gamma-AgI was studied in PBE+D4, where its ⟨ε_∞⟩ equals 5.084, its zero-frequency electronic refractive index (directional average) equals 2.255 and its n_e − n_o equals 0.000. Measurements on AgI (F-43m) find an electronic permittivity of 4.9 (zincblende) and a refractive index of 2.22 (sphalerite, at 589 nm). Measurements on AgI (iodyrite, P63mc) find a size of the birefringence of 0.01 (single crystal, at 589 nm).
ZnSe (+0.5% (001) biaxial strain) was studied in DFT-PBEsol (remark: doubtful), where its ⟨ε_∞⟩ equals 7.491 and its zero-frequency electronic refractive index (directional average) equals 2.737. As measured, unstrained ZnSe (F-43m) has a refractive index of 2.42 (infrared). As measured, unstrained ZnSe (cubic, F-43m) has an electronic permittivity of 5.9.